First-principles data

Within r²SCAN, Tc on Zr's site in monoclinic ZrO2 in P21/c (charge +3) is found to have a Bader charge of Zr (mean over 4 atoms 3.5 Å from the defect's centre) of 2.67 e, a Bader charge of Zr (mean over 2 atoms 3.6 Å from the defect's centre) of 2.67 e, a Bader charge of O (one atom 3.7 Å from the defect's centre) of -1.29 e, a Bader charge of Zr (one atom 4.0 Å from the defect's centre) of 2.67 e and a Bader charge of O (one atom 4.4 Å from the defect's centre) of -1.35 e.